When a neutral copper interstitial in As4In6NP [Pm] (24-atom cell) is calculated with DFT-r2SCAN, the largest displacement of a host atom is 0.795 Å.
When a neutral H interstitial in ScZnIn2 [Cmcm] (32-atom cell) is calculated with DFT-r2SCAN, the largest displacement of a host atom is 0.292 Å.
We ran DFT-r2SCAN on a neutral native cadmium interstitial in Cd4S3Te3Zn2 [P3m1] (36-atom cell) and found that its largest displacement of a host atom is 0.264 Å.
When a neutral scandium-on-indium antisite defect (10-fold site) in Co2In4Sc3 [P-6] (27-atom cell) is calculated with DFT-r2SCAN, the largest displacement of a host atom is 0.107 Å.
When a neutral hydrogen interstitial in Cu6NiRh [P4/mmm] (32-atom cell) is calculated with DFT-r2SCAN, the largest displacement of a host atom is 0.077 Å.
When a neutral Sb vacancy (site 1 of 2) in BaSb [P-62m] (36-atom cell) is calculated with DFT-r2SCAN, the largest displacement of a host atom is 0.608 Å.
When a neutral H interstitial in hexagonal LaH3O3 [P63/m] (28-atom cell) is calculated with DFT-HSE06, the largest displacement of a host atom is 0.590 Å.
When a neutral hydrogen interstitial in rhombohedral F3Ga (32-atom cell) is calculated with DFT-r2SCAN, the largest displacement of a host atom is 0.308 Å.
We ran DFT-r2SCAN on a neutral gallium-on-titanium antisite defect (14-fold site) in C2GaTi4 [Cmcm] (42-atom cell) and found that its largest displacement of a host atom is 0.118 Å.
We ran DFT-r2SCAN on a neutral vacancy on the silicon sublattice (site 5 of 7) in C4Ge3Si7 [P1] (28-atom cell) and found that its largest displacement of a host atom is 1.960 Å.
We ran DFT-r2SCAN on a neutral O interstitial in Ba2Au3 [R-3m] (35-atom cell) and found that its largest displacement of a host atom is 0.436 Å.
We ran DFT-r2SCAN on a neutral native zinc interstitial in AgCuMg3Y3Zn [P-6] (27-atom cell) and found that its largest displacement of a host atom is 2.424 Å.